Simulation summary

Crystal  Case  Functional  Remark  Result
amorphous In-Ga-Zn oxide (In:Ga:Zn = 1:3:6)  Ga atom (bonded to 4 O; 3.76 Å from the defect) at an O vacancy holding one H (charge -1; as H on metal; the missing O was bonded to 2 Ga and 1 Zn; nearest metals Ga at 1.8 Å, Zn at 2.0 Å, Ga at 2.4 Å, Zn at 2.5 Å and Zn at 3.1 Å)  HSE06 on r2SCAN geometries  such values missed their lab check; a learned potential made the glass; it may ionize in a larger cell; metals trap two of the electrons, and in HSE06 such forms are almost never as stable as charge +1  ⁷¹Ga quadrupole coupling constant (C_Q) -31.3 MHz
amorphous In-Ga-Zn-O (In:Ga:Zn = 1:1:2)  Ga atom (bonded to 4 O; 3.83 Å from the defect) at interstitial H (charge -1; as a hydroxyl; nearest metals Ga at 2.4 Å, In at 2.7 Å, In at 2.8 Å, Zn at 3.0 Å and In at 3.0 Å)  HSE06 on r2SCAN geometries  such values missed their lab check; a learned potential made the glass; it may ionize in a larger cell; metals trap two of the electrons, and in HSE06 such forms are almost never as stable as charge +1; includes a lasting rearrangement of the glass  ⁷¹Ga quadrupole coupling constant (C_Q) -11.3 MHz
amorphous InGaZnO4  Ga atom (bonded to 5 O at 1.81 to 2.05 Å), defect-free, quenched sample 3  r2SCAN with semicore states  such values missed their lab check; a learned potential made the glass  ⁷¹Ga quadrupole coupling constant (C_Q) 18.9 MHz
amorphous In-Ga-Zn-O (In:Ga:Zn = 2:2:1)  Ga atom (bonded to 5 O at 1.87 to 2.24 Å), quenched, defect-free, sample ID 2  r2SCAN with semicore states  such values missed their lab check; a learned potential made the glass  ⁷¹Ga quadrupole coupling constant (C_Q) -24.9 MHz
amorphous In-Ga-Zn-O (In:Ga:Zn = 4:2:3)  Ga atom (bonded to 5 O; 3.66 Å from the defect) at an O vacancy (charge +2; the missing O was bonded to 3 In; nearest metals In at 2.3 Å, In at 2.4 Å, In at 2.7 Å, Ga at 3.0 Å and Zn at 3.1 Å)  LAK on r2SCAN geometries  such values missed their lab check; a learned potential made the glass; includes a lasting rearrangement of the glass  ⁷¹Ga quadrupole coupling constant (C_Q) 7.5 MHz
amorphous gallium zinc oxide with an atomic Ga:Zn ratio of 5:1  Ga atom (neighbours O at 1.88, 1.94, 1.97 and 1.98 Å; H at 1.68 Å; nearest metal Ga at 2.81 Å; 1.68 Å from the defect) at interstitial H (charge -1; as H on metal; nearest metals Ga at 1.7 Å, Ga at 2.0 Å, Ga at 2.5 Å, Zn at 2.9 Å and Ga at 3.1 Å)  DFT-r2SCAN  such values missed their lab check; a learned potential made the glass; usually not the lowest form at this charge  ⁷¹Ga quadrupole coupling constant (C_Q) -10.2 MHz; asymmetry parameter of the nuclear quadrupole interaction 0.75
amorphous indium gallium oxide with an atomic In:Ga ratio of 1:1  Ga atom (bonded to 4 O; 3.54 Å from the defect) at interstitial H (charge +1; as a hydroxyl; nearest metals Ga at 2.4 Å, In at 2.6 Å, Ga at 2.9 Å, In at 3.0 Å and In at 3.2 Å)  LAK on r2SCAN geometries  such values missed their lab check; a learned potential made the glass  ⁷¹Ga quadrupole coupling constant (C_Q) -11.7 MHz
amorphous In-Ga-Zn-O (In:Ga:Zn = 1:3:2)  Ga atom (bonded to 5 O; 3.57 Å from the defect) at interstitial H (charge -1; as H on metal; nearest metals Zn at 1.9 Å, In at 1.9 Å, Ga at 2.6 Å, In at 2.8 Å and Zn at 2.8 Å)  DFT-r2SCAN  such values missed their lab check; a learned potential made the glass; usually not the lowest form at this charge; includes a lasting rearrangement of the glass; the sign means little, as η is near 1  ⁷¹Ga quadrupole coupling constant (C_Q) 14.6 MHz; asymmetry parameter of the nuclear quadrupole interaction 0.98
amorphous In-Ga-Zn-O (In:Ga:Zn = 2:1:2)  Ga atom (bonded to 4 O at 1.79 to 1.87 Å) (the higher in coupling of 2 such), quenched, defect-free, sample ID 4  LAK on r2SCAN geometries  such values missed their lab check; a learned potential made the glass  ⁷¹Ga quadrupole coupling constant (C_Q) -13.3 MHz
amorphous In-Ga-Zn-O (In:Ga:Zn = 1:4:1)  Ga atom (bonded to 5 O; 3.86 Å from the defect) at interstitial H (charge -1; as a hydroxyl; nearest metals Ga at 2.4 Å, Ga at 2.4 Å, Ga at 2.5 Å, In at 2.7 Å and In at 2.9 Å)  HSE06 on r2SCAN geometries  such values missed their lab check; a learned potential made the glass; metals trap two of the electrons, and in HSE06 such forms are almost never as stable as charge +1; includes a lasting rearrangement of the glass  ⁷¹Ga quadrupole coupling constant (C_Q) 10.2 MHz
amorphous gallium zinc oxide with an atomic Ga:Zn ratio of 2:1  Ga atom (bonded to 4 O at 1.85 to 1.89 Å), quenched, defect-free, sample ID 1  HSE06 on r2SCAN geometries  such values missed their lab check; a learned potential made the glass  ⁷¹Ga quadrupole coupling constant (C_Q) -9.7 MHz
amorphous Ga2O3  Ga atom (bonded to 5 O; 3.47 Å from the defect) at an O vacancy holding one H (charge +1; as H on metal; the missing O was bonded to 3 Ga; nearest metals Ga at 1.7 Å, Ga at 2.5 Å, Ga at 2.6 Å, Ga at 3.6 Å and Ga at 3.6 Å)  DFT-r2SCAN  such values missed their lab check; a learned potential made the glass; includes a lasting rearrangement of the glass; the sign means little, as η is near 1  ⁷¹Ga quadrupole coupling constant (C_Q) 9.9 MHz; asymmetry parameter of the nuclear quadrupole interaction 0.90